1. strontium zinc oxide(100) (Pnma), 11.6 Å film: BEEF-vdW (remark: doubtful: it includes the strain energy of another functional's geometry) E_surf 1.1 J m⁻²
2. Sc2N (R-3m): DFT (PBEsol) calculated energy gap 0.0 eV
3. 1T-chromium ditelluride (P-3m1), sheet, 1 layer: rev-vdW-DF2 magnetic moment 0.8 μ_B/atom
4. TiAlBr5Cl (P1): DFT (r2SCAN) average distance between Cl and its 2 nearest neighbours 2.415 Å
5. SmZn2Al2 (I4/mmm), (100) surface, 6.2 Å film: DFT (PBEsol) (remark: not the ground state) average nearest-neighbor distance ⟨dNN⟩ 2.620 Å, vertical distance between the film's topmost and bottommost nuclei 4.167 Å, shortest interatomic contact 2.378 Å
6. Sc5Pt4Sn (P4/mmm): DFT (r2SCAN) ΔEf -1.2 eV per atom
7. Hf5NbRu4 (P4/mmm), (110) surface, 9.1 Å film: hybrid DFT (HSE06) near-Fermi-level density of states (DOS, window half-width ≈ 0.2 eV) 0.461 states/eV per atom
8. TiNbCAs(11-20) (P-3m1), 4.9 Å film: DFT (PBEsol) workfunction 4.1 eV
9. Ag2ZnIn(100) (I4/mmm), 8.3 Å film: DFT (PBEsol) workfunction 4.4 eV
10. NbAl8 (R3m), far pair: DFT (r2SCAN) near-Fermi-level density of states (DOS, window half-width ≈ 0.4 eV) 0.396 states/eV per atom
11. Zr4GeC2As (P-6m2): DFT-LDA (remark: doubtful: it includes the strain energy of another functional's geometry) ΔEf -1.0 eV per atom
12. ordered W0.5Mo0.5Si (P4mm), Mn_Mo, 1 in 8: r2SCAN+rVV10 near-Fermi-level density of states (DOS, window half-width ≈ 0.4 eV) 0.328 states/eV per atom